r2SCAN+rVV10 run on Sb8Se3S9 in P-1, (001) surface, ending in Se over S, 2 Sb, 2 S and 2 S, from the bulk band edges finished: EA = 4.19 eV
r2SCAN+rVV10 run on As2S2.833O0.167 in P2_1/c, No. 14, random solid solution finished: average As–S nearest-neighbor distance = 2.28 Å, average As–O nearest-neighbor distance = 1.83 Å
r2SCAN run on Pt1 Y1 Zn1 in Pnma, No. 62, (210) facet, outermost layer Pt, subsurface Y finished: Δz of surface Pt (positive away from the slab center) = -0.22 Å
r2SCAN with HSE06 band edges run on Ruddlesden–Popper Sr3Ti2O7 in I4/mmm, No. 139, La_Sr, 4e (0, 0, 0.18) (remark: Its formation energy is below zero at every Fermi level, so either the crystal takes up this defect in bulk, or a competing phase that would limit it isn't listed) finished: transition level ε(+/0) measured from the VBM = 3.44 eV, transition level ε(+/0) measured down from the CBM = 0.00 eV
HSE06 run on Ca2 O8 Se3 in P-1, No. 2, La_Ca, 2i position, fractional coordinates 0.26, 0.54, 0.65 finished: transition level ε(+/-) measured from the VBM = 3.23 eV, transition level ε(+/-) measured down from the CBM = 1.69 eV
PBE0 run on ZnO (zinc monoxide), nearest-neighbor N_O–N_O pair finished: transition level ε(2+/-) measured from the VBM = 2.18 eV, transition level ε(-/2-) measured from the VBM = 2.62 eV
r2SCAN run on Al15 Au1 Cu4 La5 in I4mm, No. 107, (001) facet, outermost layer La, subsurface Al, 2 Al, Cu, La, Al, 2 Al, Cu, La, Al, 2 Al, Cu, La, Al, 2 Al and Cu finished: work function = 2.59 eV
PBE0 run on CaF2 in Fm-3m, vacancy of Ca next to a vacancy of Ca (remark: the host may rearrange around v_Ca–v_Ca(-1); the host may rearrange around v_Ca(0)) finished: association energy (Va_Ca^- + Va_Ca^0 ⇌ (Va_Ca-Va_Ca)^-, energy cost of separating the pair) = 1.41 eV